Ni5Pt2Fe2Mn (No. 12), Co substitutional on Fe (Co_Fe), 1 in 6 / r²SCAN / D(E) averaged from about 0.4 eV below to about 0.4 eV above E_F: 0.627 states/eV per atom / spin polarisation near the Fermi level: -48.00 % / net spin magnetisation per cell: 41.36 μB / highest spin moment of any atom: 3.632 μB
Ti3HfC2N2 (No. 166), S substitutional on N (S_N), 1 in 8 / HSE / D(E) averaged from about 0.4 eV below to about 0.4 eV above E_F: 0.221 states/eV per atom
CuCo4Zr (No. 216), Pd substitutional on Cu (Pd_Cu), 1 in 4 / HSE / D(E) averaged from about 0.4 eV below to about 0.4 eV above E_F: 0.415 states/eV per atom / spin polarisation near the Fermi level: -8.26 % / net spin magnetisation per cell: 25.69 μB / highest spin moment of any atom: 1.995 μB
W2B (No. 140), Cr substitutional on W (Cr_W), 1 in 16 / HSE / D(E) averaged from about 0.4 eV below to about 0.4 eV above E_F: 0.399 states/eV per atom
MoTa3C2 (No. 156), neutral interstitial C (C_i), 24-atom cell / GGA-PBEsol / D(E) averaged from about 0.4 eV below to about 0.4 eV above E_F: 0.353 states/eV per atom
Cu15Ni (No. 187), neutral H in an interstitial position (H_i), 48-atom cell / r²SCAN / D(E) averaged from about 0.4 eV below to about 0.4 eV above E_F: 0.330 states/eV per atom
Heusler TiCo2Al (Fm-3m), V substituting for Ti, 1 in 8 / r²SCAN / D(E) averaged from about 0.4 eV below to about 0.4 eV above E_F: 0.351 states/eV per atom / spin polarisation near the Fermi level: 86.21 % / net spin magnetisation per cell: 9 μB / highest spin moment of any atom: 0.874 μB
In2Pd3S2 (No. 166), neutral O in an interstitial position (O_i), 28-atom cell / LDA / D(E) averaged from about 0.4 eV below to about 0.4 eV above E_F: 0.414 states/eV per atom
CrTi4N5 (No. 166), O substitutional on N (O_N) (site 3 of 3), 6.67% O / MVS / D(E) averaged from about 0.4 eV below to about 0.4 eV above E_F: 0.387 states/eV per atom / spin polarisation near the Fermi level: -3.93 % / net spin magnetisation per cell: 7.134 μB / highest spin moment of any atom: 2.691 μB
Nb2Hf2CN3 (No. 123) / GGA-PBEsol / D(E) averaged from about 0.4 eV below to about 0.4 eV above E_F: 0.402 states/eV per atom
Al5Rh6Ti (No. 65), neutral Rh vacancy defect (Vac_Rh) (next to 7 Al and 1 Ti), 36-atom cell / r²SCAN / D(E) averaged from about 0.4 eV below to about 0.4 eV above E_F: 0.344 states/eV per atom
L12 GaFe3 / GGA-PBEsol / D(E) averaged from about 0.4 eV below to about 0.4 eV above E_F: 0.686 states/eV per atom / spin polarisation near the Fermi level: -12.80 % / highest spin moment of any atom: 2.340 μB; vs experimental value: GaFe3 (Fm-3m): ordered moment 1.5 μB (for Fe, 298 K, site A)
MgZn4 (C2/m) / r²SCAN (remark: doubtful) / D(E) averaged from about 0.4 eV below to about 0.4 eV above E_F: 0.287 states/eV per atom
Sc4CN (No. 10), neutral Sc vacancy defect (Vac_Sc) (next to 1 C and 2 N), 24-atom cell / GGA-PBEsol / D(E) averaged from about 0.4 eV below to about 0.4 eV above E_F: 0.813 states/eV per atom
Cu7Ag (No. 65), Li substitutional on Ag (Li_Ag), 1 in 4 / BEEF-vdW / D(E) averaged from about 0.4 eV below to about 0.4 eV above E_F: 0.284 states/eV per atom
V6PtIn (Pm-3), Au substituting for Pt, 1 in 4 / HSEsol / D(E) averaged from about 0.4 eV below to about 0.4 eV above E_F: 0.732 states/eV per atom
Ca3YAu4 (Im-3m), neutral Ca vacancy, 32-atom cell / r2SCAN+rVV10 / D(E) averaged from about 0.4 eV below to about 0.4 eV above E_F: 0.615 states/eV per atom
Ti5O9 (P-1), La substituting for Ti (site 6 of 6), 1 in 10 / HSE / D(E) averaged from about 0.4 eV below to about 0.4 eV above E_F: 0.002 states/eV per atom / net spin magnetisation per cell: 3 μB / highest spin moment of any atom: 0.719 μB
In2Au (No. 225) / GGA-PBEsol / D(E) averaged from about 0.4 eV below to about 0.4 eV above E_F: 0.342 states/eV per atom
Sc6Pb2S (P-3m1) / LDA (VWN) / D(E) averaged from about 0.4 eV below to about 0.4 eV above E_F: 1.208 states/eV per atom
alpha-SnO, Sb substitutional on Sn (Sb_Sn), 25% Sb / vdW-DF-cx / D(E) averaged from about 0.4 eV below to about 0.4 eV above E_F: 0.231 states/eV per atom
CuAu3La2 (No. 25), Pt substitutional on Au (Pt_Au) (next to 3 Au), 1 in 12 / GGA-PBEsol / D(E) averaged from about 0.4 eV below to about 0.4 eV above E_F: 0.681 states/eV per atom
CuNb2C (No. 194), neutral C vacancy defect (Vac_C), 32-atom cell / r²SCAN / D(E) averaged from about 0.4 eV below to about 0.4 eV above E_F: 0.632 states/eV per atom
Sc8C3O (R-3m), W substituting for Sc (next to 3 C), 1 in 16 / LDA / D(E) averaged from about 0.4 eV below to about 0.4 eV above E_F: 0.724 states/eV per atom
ordered MgIn4.5Ga0.5 (No. 123) / GGA-PBEsol / D(E) averaged from about 0.4 eV below to about 0.4 eV above E_F: 0.460 states/eV per atom
WNi2Fe (No. 123) / WC / D(E) averaged from about 0.4 eV below to about 0.4 eV above E_F: 0.766 states/eV per atom
NaCl-type HfB / r²SCAN / D(E) averaged from about 0.4 eV below to about 0.4 eV above E_F: 0.560 states/eV per atom
WMoGeSi3 (Cmcm) / GGA-PBEsol / D(E) averaged from about 0.4 eV below to about 0.4 eV above E_F: 0.150 states/eV per atom / Hill-averaged shear modulus G_H: 183.9 GPa / polycrystalline Young's modulus (Hill): 429.6 GPa / Poisson's ratio ν_H in the Hill approximation: 0.168 / polycrystalline longitudinal sound velocity: 7.227 km/s / speed of sound (shear waves, polycrystal): 4.565 km/s
AgTeF6 (No. 225) / r2SCAN+SOC / D(E) averaged from about 0.4 eV below to about 0.4 eV above E_F: 0.171 states/eV per atom
Sc5CSe4 (No. 87), Cl substitutional on Se (Cl_Se), 1 in 12 / HISS / D(E) averaged from about 0.4 eV below to about 0.4 eV above E_F: 0.374 states/eV per atom
PdIrTi6 (No. 200), Ag substitutional on Ir (Ag_Ir), 1 in 4 / SG4 / D(E) averaged from about 0.4 eV below to about 0.4 eV above E_F: 1.328 states/eV per atom
Nb2Ta5C7 (No. 166), Cl substitutional on C (Cl_C) (site 3 of 4), 4.76% Cl / GGA-PBEsol / D(E) averaged from about 0.4 eV below to about 0.4 eV above E_F: 0.330 states/eV per atom